Simulation summary

ordered AlTe₀.₅Se₀.₅ [R3m, rhombohedral] | LDA | theoretical band gap Eg 0.85 eV
Sn₃S₄Se₂, freestanding sheet, uniaxial strain εyy = -0.75%, y in-plane and ⊥ shortest lattice vector | PBEsol | theoretical band gap Eg 0.93 eV
C49 TiSi₂ | WC | theoretical band gap Eg 0.00 eV; vs measured: band gap = 0 eV (C49, metallic, no gap)
RbNaO [P4/nmm] | HSE06 | theoretical band gap Eg 2.03 eV